GGA-PBEsol predicts that hcp-Ru STGB (11-22)[1-100] with Pt solute (area per solute atom of 0.95 nm²) (remark: only its sign in r2SCAN was checked against measurements) has a Rice-Wang change in the work of separation per solute atom (negative if embrittling) (solute at its most stable site on either fracture surface) of -0.70 eV. r2SCAN+rVV10 on r2SCAN geometries gives the recoil ejection of Zn from the surface of rearranged form of amorphous InGaZnO4 with OH, then modified (added HF: 3.4 per nm²) (kick along the outward normal to the Zn atom, which has 3 Zn-O and 1 Zn-F bonds to the surface and lies 1.29 Å below the highest atom, 1.16 nm² cell at 0 K) (remark: not checked against measurements; a learned potential made the glass) a frozen-atom removal energy (to take neutral Zn far away with every atom frozen) of 9.02 eV. HSE06-D3(BJ)//r2SCAN+rVV10 gives the etch step (*N)2(*NH)Si(NH2) + HF(g) + H2O(g) → (*N)2SiF(NH2)···*NH2 + H2O(g) (HF adding across the Si-N back bond (to *NH), with H2O as the proton's relay) on β-Si3N4(0001) surface with 6.0 NH2 and 6.0 NH groups per nm² (A = 1.50 nm² per surface cell) (remark: not checked against measurements) a co-adsorption energy of both molecules before reaction (negative if bound) of -1.37 eV, a reaction energy (from the separated reactants to the separated products) of 0.61 eV, a reaction energy (from the separated reactants to the separated products, at the best site found) of 0.38 eV and a reaction energy (from the separated reactants to the adsorbed products, before desorption) of -0.07 eV. optB86b-vdW predicts that a bilayer of GaSe-type GaInS2 (S-Ga-In-S from the bottom) on SnSe2 midway between AbC AbbA and AbC BccB stacking (stacking written from the bottom layer up, anion sites capitalized, lattice mismatch fully accommodated by strain) (remark: not checked against measurements; sensitive to the choice of valence shells) has an energy relative to AbC AbbA stacking of 20.29 meV per unit cell and an interlayer spacing between the facing atomic planes of 3.179 Å. ωB97M-V/SMD//B3LYP-D4 predicts that the wet-etch step in which aqueous OH⁻ and N(CH3)4⁺ together break the Ge-Si bond of the SiGe model Ge(SiH3)2(OH)-SiH3 (explicit solvation by 3 extra waters, 1 molar etchant in preassociated form, associative channel) (remark: this method missed its lab check) has an electronic energy of the reactant complex relative to the separated reactants of -60.6 kJ/mol, an electronic energy of the first transition state relative to the separated reactants (Ge-O forms and H transfer) of -34.6 kJ/mol, an electronic energy of the first intermediate relative to the separated reactants (adduct) of -49.5 kJ/mol, an electronic energy of the second intermediate relative to the separated reactants (with the bond broken and a new group on the center) of 8.6 kJ/mol, an electronic energy of the third transition state relative to the separated reactants (H transfer) of 29.9 kJ/mol and an electronic energy of the product complex relative to the separated reactants of -59.7 kJ/mol. optB88-vdW//rev-vdW-DF2 gives Ir(MeCp) adsorbed on Ir(111) precovered with 3.7 N per nm² (lateral cell area: 1.61 nm²) (remark: the same calculation in rev-vdW-DF2 missed its lab check on clean surfaces) a formation energy (against Ir(s), CH4(g) and H2(g)) of 5.24 eV. G0W0@ωB97X-D3(BJ)//ωB97X-D3(BJ) predicts that gaseous Zr(NCO)(NMe2)3 (name: tris(dimethylamido)(isocyanato)zirconium) (remark: not checked against measurements) has a binding energy of occupied level 7 (counted from the highest, with levels of like energy grouped) of 14.7 eV, a binding energy of occupied level 8 (counted from the highest, with levels of like energy grouped) of 14.8 eV, a binding energy of occupied level 9 (counted from the highest, with levels of like energy grouped) of 15.1 eV, a binding energy of occupied level 10 (counted from the highest, with levels of like energy grouped) of 15.2 eV, a binding energy of occupied level 11 (counted from the highest, with levels of like energy grouped) of 15.6 eV and a binding energy of occupied level 12 (counted from the highest, with levels of like energy grouped) of 16.1 eV. rev-vdW-DF2 predicts that an ordered monolayer of the carboxylic acid C7HF5O2 (R-COOH → RCOO* + H*, R = pentafluorophenyl, H* on a surface anion) on bare monoclinic WO3(001) (1.84 molecules per nm², 1 per cell) (remark: protons moved, so the layer isn't quite the equation's product) has a mean number of bonds to the surface of 1 per molecule and a bond length from the molecule's O to the surface's W of 2.24 Å. ωB97X-D3(BJ) predicts that the gas-phase ligand exchange MoH2Cp2 + Al(N(CH3)2)3 → MoH(N(CH3)2)Cp2 + AlH(N(CH3)2)2 has an activation entropy at 298 K and 1 bar (from separated reactants, singlet path) of -205.2 J/(mol K) and a zero-point contribution to the activation enthalpy (from separated reactants, singlet path) of 0.8 kJ/mol. CCSD(T)//ωB97X-D3(BJ) gives gaseous TaCl3(NMe2) (name: trichloro(dimethylamido)tantalum) (remark: not checked against measurements) a vertical ionization energy of 6.79 eV, an adiabatic ionization energy of 6.39 eV and a vertical electron affinity of 0.51 eV. RPBE on r2SCAN geometries gives vacancy-assisted sodium migration in trigonal ditungsten carbide (W2C) in No. 162 (substitutional on the W site, paired with a W vacancy, chemical potentials limited by the elemental phases or spontaneous vacancy formation, competing compounds neglected) (remark: the same calculation in r2SCAN missed its lab check; diffusion in real samples may be far faster) an activation energy of diffusion with equilibrium vacancies (W-rich) of 4.49 eV and an activation energy of diffusion with equilibrium vacancies (C-rich) of 4.44 eV. RPBE//rev-vdW-DF2 predicts that the elementary step SiF2I* + * → SiFI* + F* on Mo5Si3(110) with Si termination (remark: not checked against measurements) has a reaction energy (each species adsorbed separately) of -0.06 eV. harmonic transition-state theory on optB88-vdW//rev-vdW-DF2 gives Al(CH3)2Cl* dissociation to Al(CH3)Cl* + CH3* on Ni-precovered NiAl(110) (Al/Ni termination, 22.4 Ni adatoms nm⁻²) (lateral cell area: 0.94 nm²) (remark: the same calculation in rev-vdW-DF2 missed its lab check on clean surfaces' barriers; the surface itself rearranges; the program warned about an electronic state; the layer rearranges into a higher form than its reference, and a lower one may exist; may be too fast, as any rise to the separated fragments isn't counted) a log10 of the forward rate constant in s⁻¹ (200 °C) of 10.2, a log10 of the forward rate constant in s⁻¹ (300 °C) of 10.6 and a log10 of the forward rate constant in s⁻¹ (400 °C) of 10.9. HSE06-D3(BJ)//r2SCAN+rVV10 with a CCSD(T) cluster correction predicts that the reaction O-SiH2(NHtBu)* + HCOOH → O-SiH2(O2CH)* + tBuNH2 (co-reactant's ligand exchange; following O-H* + SiH2(NHtBu)2 → O-SiH2(NHtBu)* + tBuNH2; the grafted Si is bonded to one O of the surface) on low-cristobalite SiO2(101) carrying 4.9 single (Q³) SiOH groups per 100 Å² (lateral cell size 1.63 nm²) (remark: r2SCAN+rVV10 missed its lab check on barriers; a barrierless path may exist; a higher saddle may lie on the way; a lower path may exist; the by-product is still bonded; the saddle covers only a later part of the step; the saddle covers only part of the step) has a reverse barrier (from the adsorbed products) of 0.03 eV. r2SCAN+rVV10 predicts that a w-AlN(0001) parallel-plate capacitor (RhAl(110) plates, shorted, V = 0) (8 cation planes thick, CsCl-type RhAl strained to fit the film, abrupt single-domain model, polarized from bottom to top, with one N vacancy in the outermost layer at the top interface, one per 83 Å², neutral cell, planes counted from the interface that the polarization points away from) (remark: not checked against measurements; the electrode is strained by up to 6.4%) has an out-of-plane polar cation-anion offset in cation plane 7 of 0.59 Å and an out-of-plane polar cation-anion offset in cation plane 8 of 0.64 Å. r2SCAN ΔSCF on HSE06 geometries predicts that an O atom (bonded to 2 Si at 1.61 to 1.65 Å with an angle of 148°; 1.9 Å from the defect's centre; 0.3 Å into the amorphous SiO2 from the interface) at a regular Si-Si bond with added H and OH (charge 0; 1.0 Å into the Si from the interface) in a stack of nitrided Si(001)/SiO2 stack (remark: atoms' shifts narrowly missed their lab check; one small model of the interface) has a core-level O 1s binding-energy shift (relative to the mean line inside the amorphous SiO2 without the defect) of -0.64 eV.